First-principles data

formula & system & method & remark & O 1s BE shift (initial state only) vs. mean O BE of the defect-free film [eV] & initial-state chemical shift of the O 1s XPS binding energy from the same atom's defect-free value [eV] \\
\hline
amorphous indium-zinc oxide (2:1 In:Zn) & O atom (bonded to 3 In and 1 Zn; 2.66 Å from the defect) at an O vacancy holding one H (charge +1; as H on metal; the missing O was bonded to 3 In; nearest metals In at 2.1 Å, In at 2.2 Å, In at 2.5 Å, Zn at 3.1 Å and Zn at 3.1 Å) & r²SCAN & not checked against measurements; a learned potential made the glass; without the cell's charged background, about 0.2 eV higher per unit of positive charge; with the core hole its sign may differ & 0.80 & 0.19 \\